Compound & Space group & Case & Method & Remark & Surface formation energy [J m-2] & experiment \\
\hline
Cu1 K1 S3 Zr1(010) surface & Cmcm, orthorhombic & - & r2SCAN & - & 0.3 & - \\
Hf1 Sc1 Si2(100) surface & Amm2, orthorhombic & - & r2SCAN & - & 1.7 & - \\
Ra4Zr3TiO12 & P4/mmm & (101) surface & r2SCAN & - & 1.4 & - \\
In1 Na3 S3(111) surface & C2/c, monoclinic & - & r2SCAN & - & 0.3 & - \\
lepidocrocite (FeO2H) & Cmcm & (150) surface & r2SCAN+U & perhaps lowered by a distortion & 0.6 & FeO2H (lepidocrocite (γ), Cmcm): mean surface energy = 0.62 J/m² (surface enthalpy, unhydrated surface) \\
ScPdSi & Pnma & (210) surface & r2SCAN & - & 1.6 & - \\
Cd4 Se1 Te3(122) surface & Pmm2, orthorhombic & - & r2SCAN+rVV10 & - & 0.4 & - \\
As3 Mg2 P1 Si2(30-1) surface & C2, monoclinic & - & r2SCAN & - & 0.8 & - \\
Ge1 O4 Pb1 Sr1(120) surface & P212121, orthorhombic & - & r2SCAN & - & 0.7 & - \\
Sc3Sb2Se & Immm & (103) surface & r2SCAN+rVV10 & - & 0.7 & - \\
N1 Si3 W5(10-11) surface & P63/mcm, hexagonal & - & r2SCAN & perhaps lowered by a distortion & 1.8 & - \\
Au1 Ru2 Sc3(11-20) surface & P-3m1, trigonal & - & r2SCAN & - & 1.8 & - \\
C2 Ta1 Zr1(110) surface & P4/mmm, tetragonal & - & r2SCAN & - & 1.5 & - \\
Al3 Mn4 Ti2(01-12) surface & P-3m1, trigonal & - & r2SCAN & - & 1.8 & - \\
Mg2SiO4 & Fd-3m & (310) surface & r2SCAN & - & 1.8 & - \\
B1 Si2 Ti6(11-21) surface & P-62m, hexagonal & - & r2SCAN & - & 2.4 & - \\
L12 Fe3Ga(110) surface & - & - & r2SCAN & - & 2.3 & - \\
Ag1 Cr1 S2 Se2 Sn1(001) surface & Imm2, orthorhombic & - & r2SCAN & may be polar & 0.5 & - \\
Cu2 Ge1 S4 Sr1(01-12) surface & P3221, trigonal & - & r2SCAN & - & 0.6 & - \\
CaPb2UO6 & P21/c & (11-1) surface & r2SCAN & - & 0.6 & - \\
SnWO4 & Pnna & (010) surface & r2SCAN & may be polar & 2.0 & - \\
C1 Fe6 Zn2(001) surface & P4/mmm, tetragonal & - & r2SCAN & - & 1.7 & - \\
AgHg2InTe4 & I-42m & (102) surface & r2SCAN & - & 0.2 & - \\
Mn6RhPt & P4/mmm & (102) surface & r2SCAN & - & 1.9 & - \\
half-Heusler NbRuSb(111) surface & F-43m, cubic & - & r2SCAN+rVV10 & may be polar & 2.2 & - \\
Li2EuSiSe4 & I-42m & (100) surface & r2SCAN & - & 0.4 & - \\
F6 In1 K2 Li1(111) surface & Fm-3m, cubic & - & r2SCAN & perhaps lowered by a distortion & 0.9 & - \\
Cu3 Rb1 Se2(0001) surface & P-3m1, trigonal & - & r2SCAN & - & 0.2 & - \\
Cu6Sn5 & C2/c & (102) surface & r2SCAN & - & 0.8 & - \\
magnetoplumbite-type SrAl12O19(10-13) surface & - & - & r2SCAN+rVV10 & may be polar & 2.6 & - \\
Ga1 Ni2 Sc1(111) surface & Fm-3m, cubic & non-spin-polarized & r2SCAN & - & 1.7 & - \\
Br6 Hf1 Mg1(0001) surface & R3, rhombohedral & - & r2SCAN+U & - & 0.0 & - \\